DFT results

At the MACE-MPA-0 (machine-learned potential) level, a neutral In vacancy in Ba9In4N (space group P-1) (28-atom cell, from the pure elements) shows a defect formation energy of 0.88 eV. According to GGA-PBEsol, ScTi7In2C4P2 (space group P3m1, trigonal) (middle pair) (remark: doubtful: the cell, or its vacuum, may be too small for this result) has an interaction energy of the pair (negative for attraction) of 0.303 eV. According to GGA-PBEsol, VNiPtSi3 (space group I212121, orthorhombic) has a volume of 14.6 Å³ per atom. At the TM level, Te_{I} in NpOI (space group P4/nmm, tetragonal) (1 of 8 replaced) (remark: doubtful) shows a density of states within about 0.4 eV of the Fermi level of 0.887 states/eV per atom, a spin polarisation near the Fermi level of 66.39 %, a net spin moment of the cell of 23.12 μB and a largest spin moment on one atom of 3.784 μB. According to r2SCAN+rVV10, As_{Se} (next to 1 Nb and 2 Ti) in a sheet of Nb2TiSe6 (1 of 18 replaced) (remark: doubtful) has a substitution energy of 1.32 eV. According to r2SCAN meta-GGA, Al_{Pb} in CaPb4S5 (space group I4/m, tetragonal) (1 of 12 replaced) has a lattice constant a of 9.318 Å, a lattice constant c of 5.887 Å, a mean distance from the doped site to its 6 nearest neighbours of 2.623 Å and a change in volume per atom of -1.901 %. According to GGA-PBEsol, Na substituting for Mg in MgSc2MnO6 (space group R-3) (1 in 4) has a computed widest gap near the Fermi level of 1.442 eV and a computed gap between filled and empty levels of 0.000 eV. According to vdW-DF3-opt1, a neutral Pd vacancy (next to 3 Si) in Sr3Pd3Si (space group P-1) (28-atom cell, from the pure elements) (remark: doubtful: it includes the strain energy of another functional's geometry) has a defect formation energy of 2.01 eV. According to optB88-vdW, the HfV6Sn6 (10-11) surface (space group P6/mmm, hexagonal) (12.4 Å slab) (remark: doubtful: it includes the strain energy of another functional's geometry) has a surface energy of 1.27 J/m². According to BEEF-vdW, V_{Te} (q = 0) (site 4 of 5) in Cd2Zn3Te5 (space group Cm, monoclinic) (supercell size: 30 atoms, reference: pure elements) (remark: doubtful: it includes the strain energy of another functional's geometry) has a defect formation energy of 2.31 eV. At the r2SCAN+SOC level, Al_{In} (site 1 of 3) in In3NAsSb (space group Imm2, orthorhombic) (1 of 15 replaced) (remark: doubtful: it includes the strain energy of another functional's geometry) shows a substitution energy of -0.96 eV. According to GGA-PBEsol, Ti8Ir2Ga (space group C2/m) has a lowest optical phonon at the zone centre (negative if imaginary) of 97.56 cm⁻¹. At the r2SCAN meta-GGA level, BeCd2ZnTe4 (space group Cm, monoclinic) shows a mean electron mass of 0.13 electron masses. At the rVV10 level, W_{Se} (q = 0) (site 1 of 2) in NbW4S8Se2 (space group Cm, monoclinic) (30-atom simulation cell) (remark: doubtful: the average over energy may be far from the value at the Fermi level itself, and can even change the other way) shows a density of states within about 0.4 eV of the Fermi level of 0.270 states/eV per atom. At the r2SCAN meta-GGA level, La2PdAs (space group Cmcm) shows a lattice constant a of 4.197 Å, a lattice constant b of 24.27 Å and a lattice constant c of 4.409 Å. At the HISS level, the Rb3AuSn4 (100) surface (space group Pmmn, orthorhombic) (17.7 Å slab) shows a computed smallest direct gap of 0.586 eV. At the MACE-MPA-0 (machine-learned potential) level, Hf5ZrN4O6 (space group Cm) shows a bulk modulus of 180 GPa. At the HSE06 hybrid DFT level, Ag2ZnF5 (space group Cmcm, orthorhombic) (remark: doubtful: it includes the strain energy of another functional's geometry) shows an energy of formation of -1.52 eV per atom. At the GGA-PBEsol level, Ca2Pb4Te2Se3S (space group Pmmm) shows a median energy of the optical transitions of 2.878 eV and an energy of mixing from Ca2Pb4Te3Se3 and Ca2Pb4Se3S3 in the Pmmm structure of 3.204 meV/atom. At the SevenNet-0 (machine-learned potential) level, the ScZrRu2 (110) surface (space group Fm-3m, cubic) (9.0 Å slab) shows a surface energy of 1.67 J/m². According to optB88-vdW, Sr2TeSeV4O16 (space group C2/m, monoclinic) has an energy of formation of -2.35 eV per atom. At the PET-MAD-S 1.6+D3(BJ) (machine-learned potential) level, a 2D form of Zr2TiS6 (space group C2/m, monoclinic) (2L) shows a cleavage energy of 0.42 J/m². According to r2SCAN+rVV10, a neutral Mo vacancy (site 5 of 5) in NbWMo14 (space group P4/mmm) (32-atom cell) has a density of states within about 0.4 eV of the Fermi level of 0.551 states/eV per atom. According to mBEEF, quadruple perovskite CaCu3Mn4O12 has a computed gap between filled and empty levels of 0.177 eV. According to GGA-PBEsol, CrRh2Co (space group I4/mmm, tetragonal) (remark: doubtful) has a lowest optical phonon at the zone centre (negative if imaginary) of 147.1 cm⁻¹. At the MACE-MPA-0 (machine-learned potential) level, Ca4IrRh2PtSi4 (space group Pm, monoclinic) shows a shear modulus (Hill average) of 40.91 GPa, a Young's modulus (Hill average) of 104.7 GPa, a highest zone-centre vibration of the computed cell of 302.7 cm⁻¹, an energy of mixing from Ca2PtRhSi2 and Ca2IrRhSi2 in the P21/m structure of 4.656 meV/atom, a Poisson's ratio (Hill average) of 0.280 and a longitudinal speed of sound in a polycrystal of 4.737 km/s. According to r2SCAN+rVV10, Cu_{i} (q = 0) in Co4B6O13 (space group I-43m, cubic) (supercell size: 46 atoms, reference: pure elements) (remark: not the ground state) has a defect formation energy of 2.42 eV. At the GGA-PBEsol level, Hf2CoAu (space group P21/m) shows a density of states within about 0.2 eV of the Fermi level of 0.574 states/eV per atom. At the r2SCAN meta-GGA level, Pt_{Ir} (q = 0) in IrPt7 (space group Fm-3m, cubic) (32-atom simulation cell) shows a mean outward shift of the defect site's first shell of neighbours of 0.022 Å and a largest shift of a host atom of 0.022 Å. At the HSE06 hybrid DFT level, Pt2Au (space group P-3m1, trigonal) shows a computed band gap of 0.00 eV. According to GGA-PBEsol, HfV2B6 (space group P6/mmm, hexagonal) (remark: without LO-TO splitting) has a top optical phonon of 996 cm⁻¹. At the r2SCAN+D3(BJ)-ATM level, Si_{Ge} in Zr3CuAl3Ge2 (space group P-62m, hexagonal) (1 of 6 replaced) shows a density of states within about 0.4 eV of the Fermi level of 0.330 states/eV per atom.